Computed values

Crystal & System & Functional & Remark & Result \\
\hline
arsenic vacancy near the interface between HfO2 and Ga-terminated GaAs(001) & 7.6 Å into the GaAs from interface 1, the upper cation-terminated (001) face of GaAs against HfO2, at a site bonded to 4 Ga & TASK & one site in one model; a metastable level in HSE06; the defect moves or rebonds away from this site; includes a wider rearrangement of the stack; the same calculation in HSE06 missed its lab check & defect transition level (-2/-3) above EV of GaAs 0.74 eV \\
V_O+F near the interface of Al2O3 and Ga-terminated GaAs(001) & 0.1 Å into the amorphous Al2O3 from interface 1, the upper cation-terminated (001) face of GaAs against Al2O3 & HSE06 & one site in one model; this method missed its lab check & defect transition level (+1/-1) above EV of GaAs 1.16 eV \\
P vacancy (V_P) near the heterojunction of pseudomorphic In0.5Ga0.5P with GaAs(001) & 3.5 Å into the In0.5Ga0.5P from interface 1, at a site bonded to 2 Ga + 2 In & HISS & one site in one model; a metastable level in HSE06; includes a wider rearrangement of the stack; the same calculation in HSE06 missed its lab check & defect transition level (-1/-2) above EV of GaAs 1.55 eV \\
As vacancy near the interface of pseudomorphic Al0.25Ga0.75As on GaAs(001) & 3.5 Å into the GaAs from interface 1, at a site bonded to 4 Ga & HSE06 & one site in one model; a metastable level; the defect moves or rebonds away from this site; not converged with the cell's size; this method missed its lab check & defect transition level (-1/-2) above EV of GaAs 1.18 eV; E_CBM(GaAs) − ε(-1/-2) 0.06 eV; defect transition level (-1/-2) above EV of Al0.25Ga0.75As 1.32 eV; E_CBM(Al0.25Ga0.75As) − ε(-1/-2) 0.25 eV; defect transition level (-2/-3) above EV of GaAs 0.72 eV; E_CBM(GaAs) − ε(-2/-3) 0.53 eV \\